Simulation summary

gaseous ReO2(NMe2), name: (dimethylamido)dioxorhenium
functional: ωB97M-V//ωB97X-D3(BJ)
weight of Re-centered 5d orbitals in the relaxed anion's excess-electron orbital: 62 %
weight of Re-centered 6s orbitals in the relaxed anion's excess-electron orbital: 32 %
excess-electron orbital RMS radius (optimised anion): 1.5 Å

gaseous ReBr3, name: rhenium tribromide
functional: ωB97M-V//ωB97X-D3(BJ)
weight of Re-centered 5d orbitals in the relaxed anion's excess-electron orbital: 56 %
weight of Br-centered 4p orbitals in the relaxed anion's excess-electron orbital: 40 %
excess-electron orbital RMS radius (optimised anion): 2.0 Å

gaseous ReO3H, name: hydridotrioxorhenium
functional: ωB97M-V//ωB97X-D3(BJ)
weight of Re-centered 5d orbitals in the relaxed anion's excess-electron orbital: 53 %
weight of O-centered 2p orbitals in the relaxed anion's excess-electron orbital: 43 %
proportion of the added electron's orbital lying outside the occupied shells of the free atoms at the optimized anion geometry: 4 %
excess-electron orbital RMS radius (optimised anion): 1.5 Å